{"formula": "niobium monoxide (110) surface", "sg": "#221", "case": "9.9 Å thick", "xc": "optB88-vdW", "remark": "doubtful: it includes the strain energy of another functional's geometry", "E_surf [J m⁻²]": 2.71}
{"formula": "V2NAs (11-20) surface", "sg": "#194", "case": "7.6 Å thick", "xc": "PET-OMat-S (machine-learned potential)", "E_surf [J m⁻²]": 1.52}
{"formula": "CuLuAs2 (100) surface", "sg": "#129", "case": "5.7 Å thick", "xc": "hybrid DFT (HSE06)", "remark": "doubtful: it includes the strain energy of another functional's geometry", "E_surf [J m⁻²]": 1.39}
{"formula": "Al4CuNi2 (11-20) surface", "sg": "#166", "case": "10.1 Å thick", "xc": "hybrid DFT (HSE06)", "remark": "doubtful: it includes the strain energy of another functional's geometry", "E_surf [J m⁻²]": 1.55}
{"formula": "SrCo2Sb2", "sg": "I4/mmm", "case": "(101) surface, 8.0 Å film", "xc": "hybrid DFT (HSE06)", "remark": "doubtful: it includes the strain energy of another functional's geometry", "E_surf [J m⁻²]": 0.31}
{"formula": "Nb4InC2Se", "sg": "P-6m2", "case": "(11-20) surface, 8.1 Å film", "xc": "hybrid DFT (HSE06)", "remark": "doubtful: it includes the strain energy of another functional's geometry", "E_surf [J m⁻²]": 2.13}
{"formula": "platinum digermanide (311) surface", "sg": "#225", "case": "9.0 Å thick", "xc": "optB88-vdW", "E_surf [J m⁻²]": 0.92}
{"formula": "InAg (100) surface", "sg": "#11", "case": "9.7 Å thick", "xc": "DFT (r2SCAN)", "remark": "doubtful: it includes the strain energy of another functional's geometry", "E_surf [J m⁻²]": 0.52}